The (110) surface of RhCu4Al5 (space group P4/m) (18.6 Å film) was studied in HISS, where its calculated band gap equals 0.00 eV.
the yttrium aluminum sulfide Y₄AlS₆ (space group No. 5) was studied in DFT (r2SCAN), where its density equals 3.918 g/cm³, its mean distance to the nearest neighbour equals 2.607 Å, its lattice constant a equals 6.720 Å, its lattice constant b equals 11.49 Å, its lattice constant c equals 6.659 Å and its β of the conventional cell equals 108.5 °.
Within HSEsol, a thin (010)-oriented layer of calcium yttrium telluride CaY₂Te₃ (film thickness ~9 Å) is found to have a work function of 2.70 eV.
Neutral antisite S on the Sn sublattice in a sheet of niobium tin sulfide NbSn₂S₆ (27 atoms/cell) was studied in DFT-PBEsol (remark: doubtful), where its work function equals 5.59 eV.
Within OFR2, neutral H at an interstitial site in barium palladium silver antimonide Ba₂PdAg₃Sb₄ (space group No. 115) (30-atom simulation cell, with respect to the elemental phases) (remark: doubtful: it includes the strain energy of another functional's geometry) is found to have a defect formation energy of 0.21 eV.
the V-Rh-Co compound V₄Rh₄Co (space group No. 139) was studied in DFT-PBEsol, where its lowest optical phonon at the zone centre (negative if imaginary) equals 110.8 cm⁻¹.
YScN2 (space group C2/m) was studied in DFT (r2SCAN), where its volume equals 13.1 Å³ per atom.
The (010) surface of hafnium niobium boride HfNb₂B₄ (space group No. 71) (8.3 Å thick layer) was studied in DFT-PBEsol, where its surface energy equals 4.21 J/m².
The (010) surface of Mg2ZrO4 (space group C2/m) (5.0 Å film) was studied in DFT-PBEsol, where its ionization potential equals 3.83 eV.
Within PET-OMat-S (machine-learned potential), Ca2Pd3 (space group Cmce) (remark: without LO-TO splitting) is found to have a top optical phonon of 232 cm⁻¹.
A substitutional La impurity at the Ba site in BaCoSO (space group No. 11) (site fraction 1/8) was studied in AM05 (remark: doubtful: it includes the strain energy of another functional's geometry), where its substitution energy equals -0.48 eV.
A substitutional Fe impurity at the Cu site (site 3 of 4) in Hf-Zr-Cu compound HfZrCu₆ (space group No. 25) (site fraction 1/24) was studied in DFT (r2SCAN), where its density of states within about 0.4 eV of the Fermi level equals 0.489 states/eV per atom.